Computed values

lone Ti atom on a substrate-free pristine 1H-WSe2 single layer
functional: RPBE on r²SCAN+rVV10 geometries
remark: not checked against measurements; a trap on the path costs more to leave; the highest hop lies on one face, not in the crossing; assumes that the spin changes freely
out-of-plane migration barrier through the layer from the landing site: 0.43 eV